Computed values

formula; case; theory; remark; core-level Zr 3d5/2 binding energy (from the vacuum level of the adsorbate-free surface, calibrated to one measured line) [eV]
ZrO2(001) (monoclinic, hydroxylated, bridging OH at 7.5 nm⁻²); "surface Zr atom (bonded to 7 O, and to N of the adsorbate; 1.4 Å below the adsorbate-free surface's top heavy atom) beside the adsorbed product of the step O-H* + Ta(NMe2)5 → O-Ta(NMe2)4* + HNMe2, coverage 0.93 × 10¹⁴ cm⁻²"; r2SCAN ΔSCF on r2SCAN+rVV10 geometries; "its lab check passed, but had no case like this; its calibration, in a metal, may not carry over; the product may have lower forms; less sure for a transition metal in a compound"; 186.62